Computed values

| crystal | space group | system | theory | remark | result |
|---|---|---|---|---|---|
| W₂TiMoTe₈ | P3m1 | - | rev-vdW-DF2 | - | density of states N(E) averaged over approximately EF ± 0.4 eV 0.311 states/eV per atom |
| RbAgC₂ | P4₂/mmc | - | PET-MAD-S 1.6 (machine-learned potential) | - | cell volume per atom 26.6 Å³/atom |
| TaW5Mo4 | P4/mmm | +3% biaxial strain in the (001) plane | PET-OMAD-S (machine-learned potential) | - | ΔE vs. the undeformed cell 36.99 meV/atom; average in-plane stress (tensile positive) 12.32 GPa |
| Ca₄N₂Se | Cmcm | under an applied pressure of 20 GPa | r²SCAN50 | - | computed band-gap energy 4.40 eV |
| Zr₅Ru₄In | P4/mmm | +2.4% axial strain in the [100] direction | mBEEF | doubtful | density of states N(E) averaged over approximately EF ± 0.2 eV 0.317 states/eV per atom |
| AlIrLi₂ | I4/mmm | - | AM05 | doubtful | density of states N(E) averaged over approximately EF ± 0.2 eV 0.439 states/eV per atom; Fermi velocity averaged over the Fermi surface 6.093 10⁵ m/s |
| CuAg₂VS₃Se | Cm | - | PET-OMAD-S (machine-learned potential) | - | B0 31 GPa |
| TaTi₃C₂Si₂ | Pmm2 | - | OFR2 | doubtful: it includes the strain energy of another functional's geometry | E_f -0.37 eV/atom |